Calculated properties

We ran HSE06 hybrid DFT on the (010) surface of monoclinic Ba₂BiSbO₆ (12.0 Å thick layer) and found that its mean NN distance is 2.136 angstrom, its film thickness t from the outermost nuclear positions is 11.12 angstrom and its minimum interatomic distance is 1.899 angstrom.

When the (101̄0) surface of HfAuAl (P6̄2m) (5.8 Å thick layer) is calculated with r2SCAN meta-GGA, the mean NN distance is 2.635 angstrom, the film thickness t from the outermost nuclear positions is 4.375 angstrom and the minimum interatomic distance is 2.576 angstrom.

We ran r2SCAN meta-GGA on the (010) surface of K₂Ni₃Se₄ (Fddd) (5.2 Å thick layer) and found that its mean NN distance is 2.447 angstrom, its film thickness t from the outermost nuclear positions is 3.389 angstrom and its minimum interatomic distance is 2.162 angstrom.

When the (101̄0) surface of Eu₂PBr (R3̄m) (7.3 Å thick layer) is calculated with DFT (PBEsol), the mean NN distance is 2.848 angstrom, the film thickness t from the outermost nuclear positions is 7.692 angstrom and the minimum interatomic distance is 2.685 angstrom.

When a two-dimensional crystal of ordered SnS₀.₂₅Se₁.₇₅ (Cm) (1 monolayer) is calculated with r2SCAN+D3(BJ), the mean NN distance is 2.674 angstrom, the out-of-plane distance between the outermost atoms is 3.237 angstrom, the a-axis lattice constant is 3.808 angstrom and the cell parameter along the b axis is 13.14 angstrom.

When a slab cut parallel to the (0001) plane of Sc₂Ni₆Si (film thickness ~11 Å, plane indexed on the ordered lattice, Pd replacing the outermost Ni atoms) is calculated with DFT (PBEsol), the mean NN distance is 2.392 angstrom, the out-of-plane distance between the outermost atoms is 9.028 angstrom and the first-neighbor distance from a substitutional site to the film's host atoms is 2.402 angstrom.

We ran r2SCAN meta-GGA on the (100) surface of antiperovskite Cr₃NAs (7.9 Å thick layer) (remark: doubtful) and found that its mean NN distance is 2.037 angstrom, its film thickness t from the outermost nuclear positions is 7.420 angstrom and its minimum interatomic distance is 1.864 angstrom.

We ran r2SCAN meta-GGA on the (010) surface of SrRh₂B₂ (Fddd) (9.3 Å thick layer) and found that its mean NN distance is 2.213 angstrom, its film thickness t from the outermost nuclear positions is 7.904 angstrom and its minimum interatomic distance is 1.971 angstrom.

We ran r2SCAN meta-GGA on the (112̄0) surface of 2H-gallium monophosphide (3.8 Å thick layer) and found that its mean NN distance is 2.277 angstrom, its film thickness t from the outermost nuclear positions is 2.241 angstrom and its minimum interatomic distance is 2.277 angstrom.

When the (010) surface of CaAg₂ZnF₈ (C2/m) (6.9 Å thick layer) is calculated with r2SCAN meta-GGA, the mean NN distance is 2.049 angstrom, the film thickness t from the outermost nuclear positions is 6.153 angstrom and the minimum interatomic distance is 1.938 angstrom.

When the (010) surface of Ti3Cu2Al4 (C2/m) (4.2 Å film) is calculated with r2SCAN meta-GGA, the mean NN distance is 2.611 angstrom, the film thickness t from the outermost nuclear positions is 2.623 angstrom and the minimum interatomic distance is 2.572 angstrom.

When a (100) film of Cd2HgTe3 (about 14 Å thick ({11-20} on the underlying hexagonal axes), with S for the outermost Te) is calculated with DFT (PBEsol), the mean NN distance is 2.647 angstrom, the out-of-plane distance between the outermost atoms is 10.98 angstrom and the first-neighbor distance from a substitutional site to the film's host atoms is 2.459 angstrom.

When the (010) surface of Ca2MnBiO6 (C2/m) (5.6 Å film) is calculated with r2SCAN meta-GGA (remark: not the ground state), the mean NN distance is 1.968 angstrom, the film thickness t from the outermost nuclear positions is 4.478 angstrom and the minimum interatomic distance is 1.664 angstrom.

We ran DFT (PBEsol) on a slab cut parallel to the (100) plane of Ag₈Cu (around 9 Å thick, {731} surface in the parent cubic setting, substitutional Au on the outermost Ag sites) and found that its mean NN distance is 2.711 angstrom, its out-of-plane distance between the outermost atoms is 8.392 angstrom and its first-neighbor distance from a substitutional site to the film's host atoms is 2.622 angstrom.

We ran HSE06 hybrid DFT on the (010) surface of TiRuO₃ (P2₁/m) (11.0 Å thick layer) and found that its mean NN distance is 1.929 angstrom, its film thickness t from the outermost nuclear positions is 9.739 angstrom and its minimum interatomic distance is 1.829 angstrom.

When the (010) surface of In₂AlBSb₄ (Cm) (4.3 Å thick layer) is calculated with r2SCAN meta-GGA, the mean NN distance is 2.468 angstrom, the film thickness t from the outermost nuclear positions is 3.541 angstrom and the minimum interatomic distance is 2.190 angstrom.

We ran r2SCAN meta-GGA on the (0001) surface of Au8AgZn6 (R-3) (10.6 Å film) and found that its mean NN distance is 2.614 angstrom, its film thickness t from the outermost nuclear positions is 8.483 angstrom and its minimum interatomic distance is 2.581 angstrom.

We ran r2SCAN meta-GGA on the (100) surface of Ni₂HfGe₂ (P4/nmm) (3.8 Å thick layer) and found that its mean NN distance is 2.353 angstrom, its film thickness t from the outermost nuclear positions is 2.948 angstrom and its minimum interatomic distance is 2.298 angstrom.

When a (110) film of Ti2MoMn3 (about 8 Å thick, with Fe for the outermost Mn) is calculated with DFT (PBEsol), the mean NN distance is 2.453 angstrom, the out-of-plane distance between the outermost atoms is 6.291 angstrom and the first-neighbor distance from a substitutional site to the film's host atoms is 2.387 angstrom.

We ran r2SCAN meta-GGA on the (100) surface of SrCuCrAs₂ (I4̄m2) (6.0 Å thick layer) and found that its mean NN distance is 2.551 angstrom, its film thickness t from the outermost nuclear positions is 4.189 angstrom and its minimum interatomic distance is 2.310 angstrom.

We ran r2SCAN meta-GGA on the (010) surface of Sc5HfN6 (C2/m) (4.7 Å film) and found that its mean NN distance is 2.184 angstrom, its film thickness t from the outermost nuclear positions is 3.020 angstrom and its minimum interatomic distance is 2.169 angstrom.

We ran r2SCAN meta-GGA on the (100) surface of Ti2RuB2 (P4/mbm) (8.7 Å film) and found that its mean NN distance is 2.093 angstrom, its film thickness t from the outermost nuclear positions is 7.755 angstrom and its minimum interatomic distance is 1.741 angstrom.

When the (100) surface of BaAgGaGe2 (I-4m2) (4.6 Å film) is calculated with r2SCAN meta-GGA, the mean NN distance is 2.727 angstrom, the film thickness t from the outermost nuclear positions is 2.528 angstrom and the minimum interatomic distance is 2.519 angstrom.

When the (101̄1) surface of Fe₂CoNi₂ (R3̄m) (6.4 Å thick layer) is calculated with r2SCAN meta-GGA, the mean NN distance is 2.375 angstrom, the film thickness t from the outermost nuclear positions is 5.068 angstrom and the minimum interatomic distance is 2.362 angstrom.